DFT results

## RbNbP2O8 in #15, temperature: 300
Boltzmann equation in r2SCAN results
r2SCAN direction-averaged lattice thermal conductivity κ_L at 300 K: 1 W/(m·K)
smallest principal value of the lattice thermal conductivity tensor at 300 K from the Boltzmann transport equation with r²SCAN: 0.45 W/(m·K)
r2SCAN Boltzmann-transport lattice thermal conductivity anisotropy (highest/lowest direction) at 300 K: 3.09
r2SCAN BTE mode-averaged phonon linewidth normalized by frequency at 300 K: 6.8 %
proportion of κ_L due to wave-like phonon tunnelling at 300 K (Boltzmann equation, r2SCAN): 38 %

## phenakite-type Li2SeO4, temperature: 300
Boltzmann equation in r2SCAN results
r2SCAN direction-averaged lattice thermal conductivity κ_L at 300 K: 4.12 W/(m·K)
smallest principal value of the lattice thermal conductivity tensor at 300 K from the Boltzmann transport equation with r²SCAN: 3.40 W/(m·K)
r2SCAN Boltzmann-transport lattice thermal conductivity anisotropy (highest/lowest direction) at 300 K: 1.64
r2SCAN BTE mode-averaged phonon linewidth normalized by frequency at 300 K: 2.1 %
proportion of κ_L due to wave-like phonon tunnelling at 300 K (Boltzmann equation, r2SCAN): 13 %

## CeZrN2Se in P3m1, temperature: 300
Boltzmann equation in r2SCAN results
r2SCAN direction-averaged lattice thermal conductivity κ_L at 300 K: 9.7 W/(m·K)

## CaSn(BO3)2 in R-3, temperature: 300
Boltzmann equation in r2SCAN results
r2SCAN direction-averaged lattice thermal conductivity κ_L at 300 K: 11.19 W/(m·K)
smallest principal value of the lattice thermal conductivity tensor at 300 K from the Boltzmann transport equation with r²SCAN: 7.44 W/(m·K)
r2SCAN Boltzmann-transport lattice thermal conductivity anisotropy (highest/lowest direction) at 300 K: 1.76
r2SCAN BTE mode-averaged phonon linewidth normalized by frequency at 300 K: 1.3 %
proportion of κ_L due to wave-like phonon tunnelling at 300 K (Boltzmann equation, r2SCAN): 2 %